Computed values

According to r²SCAN+rVV10, the band of the bend of SiH bonded to Ge and two Si (2 modes per cell) at the reacting site after the step SiH2Cl* → SiH* + HCl(g) (at two bonded surface atoms (Ge-SiH2Cl and Ge-H)) on Si(110) slab with H atoms on the remaining surface sites (1.3 nm² per periodic cell) (remark: not checked against measurements; this method's intensities are noisy on Si and Ge, and weak ones by twofold or more; the product may have lower forms) has a surface-normal component of the infrared intensity per cell of 1.7 km/mol.